DFT results

[hybrid DFT (HSE06)] CoAgNi6 (P2/m) (remark: doubtful: the cell isn't fully relaxed): volume = 12 Å³/atom
[DFT (r2SCAN)] tetragonal CoNi2Cd (P4/mmm, no. 123): magnetic moment = 0.7 μB/atom
[DFT (r2SCAN)] Y4AsSb2Se (P2/m): density of states within about 0.4 eV of the Fermi level = 0.254 states/eV per atom
[PET-OMAD-S (machine-learned potential)] trigonal Al3B5N5As3 (P3m1, no. 156): lowest optical phonon at the zone centre (negative if imaginary) = 30.64 cm⁻¹
[DFT (LDA)] Fe7Al (I4/mmm): volume = 11 Å³/atom
[DFT (r2SCAN)] rhombohedral ordered In0.5Ga0.25Al0.25P (R3m, no. 160), -0.8% biaxial strain in the (0001) plane: volume = 23 Å³/atom
[DFT-PBEsol] YMn3Ni2 (P6/mmm) (remark: not the ground state): formation energy = 0.0 eV/atom
[PET-OMat-S (machine-learned potential)] trigonal Au3CoIn2 (P3m1, no. 156): lowest optical phonon at the zone centre (negative if imaginary) = 30.89 cm⁻¹
[DFT-PBEsol] rhombohedral NaYbO2 (R-3m, no. 166): volume = 13 Å³/atom
[PET-OMat-S (machine-learned potential)] orthorhombic Au2CdSiS4 (Pmn21, no. 31) (remark: without LO-TO splitting): highest zone-center phonon = 483 cm-1
[hybrid DFT (HSE06)] tetragonal TmMn2Ge2 (I4/mmm, no. 139): magnetic moment = 2.0 μB/atom
[SevenNet-0 (machine-learned potential)] LaH3 (P63/mmc): volume = 12 Å³/atom